DFT results

When Cu2CaGeTe4 (space group I-4, no. 82) is calculated with r2SCAN (remark: doubtful: the gap is so narrow that the bands may be inverted), the directionally averaged hole effective mass (harmonic mean) is 0.178 m_e. When SrZrTi2O7 (space group C2, no. 5) (cell parameters taken from CaZrTi2O7) is calculated with revTPSS, the directionally averaged hole effective mass (harmonic mean) is 1.706 m_e. We ran PBEsol on ordered Cu3VS2Te0.5Se1.5 (space group Cm, no. 8) ((001) in-plane biaxial strain of -0.5%) and found that its directionally averaged hole effective mass (harmonic mean) is 0.524 m_e, its E_strained − E_unstrained is 0.295 meV/atom and its direction-averaged in-plane stress σip (positive for tension) is -0.382 GPa. When Sr2Ga2Se5 (space group Ima2, no. 46) is calculated with r2SCAN, the directionally averaged hole effective mass (harmonic mean) is 0.589 m_e. We ran r²SCAN+D3(BJ) on C4H5BrN2O (space group P-1) and found that its directionally averaged hole effective mass (harmonic mean) is 3.225 m_e. When ZrGeSiN4 (space group Imma, no. 74) ((001) in-plane biaxial strain of -0.5%) is calculated with r2SCAN (remark: doubtful), the directionally averaged hole effective mass (harmonic mean) is 0.690 m_e. When Li2CrBr4 (space group C2/m, no. 12) ((010) in-plane biaxial strain of +0.8%) is calculated with PBEsol, the directionally averaged hole effective mass (harmonic mean) is 3.426 m_e, the largest local magnetic moment (spin contribution) is 3.391 Bohr magnetons, the E_strained − E_unstrained is 0.245 meV/atom and the direction-averaged in-plane stress σip (positive for tension) is 0.305 GPa. When ordered Ga0.4Al0.6P (space group R3m, no. 160) is calculated with r2SCAN, the directionally averaged hole effective mass (harmonic mean) is 0.299 m_e. When C4H8N3O4P (space group P1, no. 1) (pressure: 3 GPa) is calculated with LMBJ (remark: doubtful), the directionally averaged hole effective mass (harmonic mean) is 4.499 m_e. We ran mTASK on P2SSe2 (space group C2/m, no. 12) (pressure: 0.5 GPa) and found that its directionally averaged hole effective mass (harmonic mean) is 0.300 m_e. When ordered Sr0.5Ca0.5O (space group R-3m, no. 166) ((0001) in-plane biaxial strain of +1%) is calculated with PBEsol, the directionally averaged hole effective mass (harmonic mean) is 0.886 m_e, the E_strained − E_unstrained is 1.742 meV/atom and the direction-averaged in-plane stress σip (positive for tension) is 2.009 GPa. When CsIF (space group I4/mmm, no. 139) is calculated with WC, the directionally averaged hole effective mass (harmonic mean) is 1.304 m_e and the C44 is 4.75 GPa.